InGaP$_{2}$ (space group P3m1), neutral Vac$_\text{P}$ (next to 1 Ga and 3 In), 36-atom cell by PBE+D3(BJ) (remark: doubtful) → net spin magnetisation per cell 0.375 μB, maximum local spin moment 0.022 μB
SnGe (space group Imm2), In$_\text{Sn}$ (site 5 of 5), 1 in 15 by r2SCAN meta-GGA → N(E) within ~0.4 eV of E$_{F}$ 0.113 states/eV per atom
Th$_{3}$Tl$_{5}$ (space group Cmcm), Sn$_\text{Tl}$ (site 2 of 3), 1 in 20 by DFT (PBEsol) → substitutional energy -0.63 eV
hexagonal titanium diboride, Sc$_\text{Ti}$, 1 in 8 by r2SCAN meta-GGA → N(E) within ~0.4 eV of E$_{F}$ 0.122 states/eV per atom
Al4GeSiS10 (space group Pmn21), neutral S interstitial, 32-atom cell, from the pure elements by DFT (PBE) → defect formation enthalpy ΔH$_{f}$ 0.62 eV
Ba5Ta2Nb2O15 (space group P-3m1) by DFT (PBEsol) → formation energy from the elements -3.08 eV atom⁻¹
ZrTiN$_{2}$ (space group P$\bar{6}$m2), neutral O$_\text{i}$, 36-atom cell by DFT (PBEsol) → maximum displacement of a host atom from its unrelaxed position 0.265 angstrom
WMoN$_{2}$(100) slab (space group Pmm2), 10.0 Å film by PET-OMAD-S (machine-learned potential) → specific surface energy 1.97 J/m²
Nb2CS2, sheet by WC → calculated E$_{gap}$ 0.00 eV
Nb2Al5Ga (space group C222) by DFT (PBE) → formation energy from the elements -0.41 eV atom⁻¹
TaNbAsP(100) slab (space group Imm2), 8.4 Å film by DFT (PBEsol) → N(E) within ~0.2 eV of E$_{F}$ 0.615 states/eV per atom
GaAl$_{2}$N$_{3}$ (space group R3), Sn$_\text{Ga}$ (site 1 of 2), 1 in 8 by DFT-LDA (remark: doubtful: it includes the strain energy of another functional's geometry) → substitutional energy 3.47 eV